Computed values

RbH2IBr2 [Cm] (gap: HSE06, wavelength: 589, thickness: 500) was studied in PBE with spin-orbit coupling, by independent particles and with the shift to HSE06's gap, at 589 nm, where its real part of the refractive index at 589 nm including spin-orbit effects (provided the direct gap exceeds the photon energy) equals 1.82 and its optical birefringence at λ = 589 nm (spin-orbit interaction included, provided ħω is below the direct bandgap) equals 0.294.
Hg<sub>6</sub>(PF<sub>6</sub>)Te<sub>4</sub>F<sub>3</sub> [R3] (gap: HSE06, wavelength: 589, thickness: 500) was studied in r2SCAN with spin-orbit coupling, by independent particles and with the shift to HSE06's gap, at 589 nm, where its real part of the refractive index at 589 nm including spin-orbit effects (provided the direct gap exceeds the photon energy) equals 2.12 and its optical birefringence at λ = 589 nm (spin-orbit interaction included, provided ħω is below the direct bandgap) equals 0.014.